First-principles data

[LAK] ScSbO4 (P21/c), neutral Va_Sb, 24-site supercell (remark: doubtful): calculated largest gap near EF = 1.644 eV
[DFT (LDA)] Ti2PtNiSi2 (R3m), neutral Pt_Ti (10-fold site), 24-site supercell: calculated largest gap near EF = 0.480 eV, calculated occupied-unoccupied gap = 0.000 eV
[DFT-HSE06] Cs2BaSn2Te4 (C2/m), neutral Te vacancy (7-fold site), 27-atom cell: calculated largest gap near EF = 1.114 eV, calculated occupied-unoccupied gap = 1.114 eV
[PBEsol+D3(BJ)] AlBN2 (P3m1), Ge_B, substituted fraction x = 1/9: calculated largest gap near EF = 2.089 eV, calculated occupied-unoccupied gap = 0.051 eV
[DFT-HSE06] SrTa4O11 (P6322), Nb substituting for Ta (site 2 of 2), 1 in 8: calculated largest gap near EF = 4.895 eV, calculated occupied-unoccupied gap = 4.895 eV
[SCAN+rVV10] Sc5InN6 (Pmmm), neutral Sc vacancy (site 2 of 3), 48-atom cell (remark: doubtful: the moment doesn't fit the electron count, so bands are partly filled on this k-mesh): calculated largest gap near EF = 0.825 eV, calculated occupied-unoccupied gap = 0.000 eV
[r2SCAN+rVV10] TiSn3S2Se6 (P3m1), Zr_Ti, substituted fraction x = 1/4: calculated largest gap near EF = 0.288 eV, calculated occupied-unoccupied gap = 0.288 eV
[DFT (LDA)] AgTlS (Pnma), neutral Cu_i, 24-site supercell: calculated largest gap near EF = 0.383 eV, calculated occupied-unoccupied gap = 0.000 eV
[HISS] TiSn3S4Se4 (Pm), neutral S_i, 24-site supercell: calculated largest gap near EF = 0.838 eV, calculated occupied-unoccupied gap = 0.838 eV
[DFT-HSE06] Cd4Zn2Se3Te3 (P3m1): calculated largest gap near EF = 1.165 eV, calculated occupied-unoccupied gap = 1.165 eV
[DFT-r2SCAN] ordered Ga0.375Al0.625As (Cm), Pb_Al (site 3 of 4), substituted fraction x = 1/20: calculated largest gap near EF = 1.196 eV, calculated occupied-unoccupied gap = 0.000 eV
[DFT-HSE06] Ga2Se2Te (I41md), Sb_Se, substituted fraction x = 1/12: calculated largest gap near EF = 1.531 eV, calculated occupied-unoccupied gap = 0.000 eV